Calculated properties

crystal & symmetry & theory & magnetic moment [μB per atom] \\
\hline
Mn$_2$YPN & No. 63 & r²SCAN & 0.0 \\